Simulation summary

Ag2 In1 S4 Sc1 [No. 166]; r2SCAN+rVV10; net magnetic moment μ: 0.0 μB per atom
Cu2 Ge1 Pd1 [No. 59]; DFT-r2SCAN; net magnetic moment μ: 0.0 μB per atom
Li2RhP2 [Cmc21]; DFT-r2SCAN; net magnetic moment μ: 0.0 μB per atom
Li5 Pt3 Sb4 [No. 215]; DFT-r2SCAN; net magnetic moment μ: 0.0 μB per atom
Al1 La1 Mo1 O6 [No. 149]; DFT-r2SCAN; net magnetic moment μ: 0.0 μB per atom
Hg3 Li2 Ti1 [No. 123]; DFT-r2SCAN (remark: the magnetic order is undecided); net magnetic moment μ: 0.2 μB per atom
ScTi3C4 [R-3m]; DFT-r2SCAN; net magnetic moment μ: 0.0 μB per atom
half-Heusler HfCoSb [F-43m]; DFT-r2SCAN; net magnetic moment μ: 0.0 μB per atom
Al1 Pt1 [No. 194]; DFT-r2SCAN; net magnetic moment μ: 0.0 μB per atom
Pd2AlI [I4/mmm]; rev-vdW-DF2; net magnetic moment μ: 0.0 μB per atom
Li1 Mg1 Rh1 [No. 187]; optB88-vdW; net magnetic moment μ: 0.0 μB per atom
Ba5 C12 Ca1 N12 O12 [No. 155]; r2SCAN+rVV10; net magnetic moment μ: 0.0 μB per atom
Cd4 Cl6 O13 Te6 [No. 2]; r2SCAN+D4; net magnetic moment μ: 0.0 μB per atom
Ag1 I1 Pb1 Se1 [No. 156]; DFT-r2SCAN; net magnetic moment μ: 0.0 μB per atom
C1 S1 Ta2 [No. 194]; DFT-r2SCAN; net magnetic moment μ: 0.0 μB per atom
NiAs-type TiTe [No. 194]; DFT-r2SCAN (remark: the magnetic order is undecided); net magnetic moment μ: 0.1 μB per atom